With HSE06, we obtain for RbNbSeS in #186 a computed electronic band gap of 1.23 eV.
With r²SCAN+D4, we obtain for As2Te2Se in R-3m a bulk modulus B of 33 GPa.
With band alignment in G0W0 (on r²SCAN's bands), we obtain for a (0001)-oriented surface of BaSb₂(PO₄)₄ in #148 a G₀W₀ ionisation potential (IP) of 12.08 eV and an E_vac − E_CBM (G0W0, most stable face) of 7.07 eV.
Calculations on Cu3Ga in Fm-3m with r2SCAN yield a net spin moment of 0.00 μ_B/atom.
Calculations on the sodium yttrium gallium sulfide NaY₁₄Ga₃S₁₂ in #8 with r2SCAN yield a mean atomic volume of 22.3 Å^3/atom.
With r2SCAN, we obtain for Sr₂La₂CuO₂N₂ in #139 a mean atomic volume of 17.3 Å^3/atom.
With r²SCAN+U, we obtain for Magnéli phase Ti₆O₁₁ (remark: the crystal is unstable) a reaction energy for O₂ evolution of 7.78 eV per molecule.
Calculations on CaCu6O8 in Fm-3m with r2SCAN yield a particle elongation (Gibbs–Wulff construction) of 1, a flatness of the equilibrium crystal shape of 1, an area-weighted mean surface energy from the Wulff construction of 0.67 J/m^2 and a nanoparticle formation energy (size 5 nm) of -0.958 eV/atom.
With r²SCANh, we obtain for Sr₂₃CuW₇ReO₄₈ in #1 a net spin moment of 0.00 μ_B/atom.
With r²SCAN+rVV10, we obtain for the aluminum phosphide AlP in #129 a mean atomic volume of 20.8 Å^3/atom.
Calculations on Li5GaGe2O8 in P21 with an optimally tuned hybrid (PBE-based) yield an optimally tuned αSR of 33.2 % and a spread of the Wannier function used for tuning of 0.89 Å².
With r2SCAN, we obtain for Al₂SiB₂ in #185 a calculated density of 2.77 g/cm3, a decomposition energy (negative if stable) of 3 meV per atom and an E_coh per atom of 4.88 eV/atom.